r2SCAN on HSE06 geometries gives B on N's site in BN [F-43m] (charge 0, spin 1, about Cs symmetry, nucleus: B with 3 N at 1.55 to 1.58 Å and 1 B at 1.59 Å, 1.59 Å from the atom with the most spin) (remark: the ground state is unsure; in a test radical the isotropic part was over 25% off the all-electron value) an a_iso(¹¹B) of -8.50 MHz and a ¹¹B anisotropic hyperfine constant b (A∥ = a + 2b) of 2.27 MHz.